the elementary step N2H4* → NH2NH* + H* on CO-covered Mo(321) with 9.0 preadsorbed CO per nm² (surface cell area 1.11 nm²) was studied in r²SCAN+rVV10//rev-vdW-DF2 (remark: the same calculation in rev-vdW-DF2 missed its lab check on clean surfaces' barriers; the layer has a lower arrangement that the search missed; counts from the reactant's rearranged layer; the search may have missed a lower arrangement of the layer; any barrier to entering the layer is left out), where its E_TS − E(gas-phase reactant) equals -1.19 eV.
CH3CH2I* → CH3CHI* + H* on Ru(0001) precovered with 4.9 I/nm² (surface cell area 1.02 nm²) was studied in rev-vdW-DF2 (remark: this method missed its lab check on clean surfaces' barriers; any barrier to entering the layer is left out), where its E_TS − E(gas-phase reactant) equals 0.29 eV.
Within optB88-vdW//rev-vdW-DF2, the reaction Rh(C2H4)2(Cp)* → Rh(C2H4)2* + (Cp)* on Rh(211) precovered with 7.9 O per nm² (surface cell area 1.78 nm²) (remark: the same calculation in rev-vdW-DF2 missed its lab check on clean surfaces' barriers; the layer rearranges into a higher form than its reference, and a lower one may exist; only an estimate, as no saddle converged) is found to have an E_TS − E(gas-phase reactant) of -1.01 eV.
the CH3CH2I* → CH2CH2I* + H* step on the (111) facet of Ir precovered with 1.9 hfac per nm² (1.61 nm² cell, hfac: hexafluoroacetylacetonate) was studied in optB88-vdW//rev-vdW-DF2 (remark: the same calculation in rev-vdW-DF2 missed its lab check on clean surfaces' barriers; any barrier to entering the layer is left out), where its E_TS − E(gas-phase reactant) equals -0.47 eV.